Computed values

r²SCAN+rVV10 predicts that a free-standing (-111) slab of monoclinic (P21/c) ZrO2 with 4 cation layers (bare) (remark: not checked against measurements) has a surface stress σ_s parallel to the 6.76 Å side of the cell (+ tensile, − compressive) of 3.64 N/m, a surface stress component perpendicular to the 6.76 Å axis (positive in tension) of 2.19 N/m and an absolute off-diagonal component of the surface stress tensor, with one axis along the 6.76 Å cell edge of 0.16 N/m.